Computed values

DFT-r2SCAN predicts that NiPd2Pt2 intermetallic [I4/mmm] has a g(EF) of 0.83 per eV per atom.
DFT-r2SCAN predicts that LaSiP [Cmcm] has a CIELAB lightness L* of 65, an a* of -1, a b* of -6 and a chroma (C*ab) of 6.
DFT-r2SCAN predicts that Ba2AgAu6Ga intermetallic [R-3m] has a Ga 4s orbital occupancy per atom of 1.3, a normalized first moment of the occupied Ga 4s projected density of states about EF of -7.59 eV, a Ga 4p orbital occupancy per atom of 2.9 and a normalized first moment of the occupied Ga 4p projected density of states about EF of -3.51 eV.
DFT-r2SCAN gives Sc2CuAl3 [Pmm2] a 450 nm reflectance of 43 %, a 550 nm reflectance of 47 %, a 633 nm reflectance of 56 % and a 650 nm reflectance of 57 %.
DFT-r2SCAN predicts that barium gold gallium silicide (Ba2Au3Ga4Si) [P-4m2] has an average Bader volume per Ba atom of 25.3 Å^3, an average Bader volume per Au atom of 27.1 Å^3, an average Bader volume per Ga atom of 17.6 Å^3 and an average Bader volume per Si atom of 22.6 Å^3.
DFT-r2SCAN gives zirconium vanadium ruthenium boride (Zr2VRu5B2) [P4/mbm] a minimum Ru–B interatomic distance of 2.22 Å, a minimum V–Ru interatomic distance of 2.59 Å and a minimum Zr–B interatomic distance of 2.65 Å.
DFT-r2SCAN gives yttrium gallium germanide (YGaGe) [Cc] a Ge 4s orbital occupancy per atom of 1.2, a normalized first moment of the occupied Ge 4s projected density of states about EF of -9.92 eV, a Ge 4p orbital occupancy per atom of 3.0 and a normalized first moment of the occupied Ge 4p projected density of states about EF of -3.93 eV.
DFT-r2SCAN predicts that Sc5O5N [C2/m] has a worst-axis ρ0λ of 20.5 ×10⁻¹⁶ Ω m².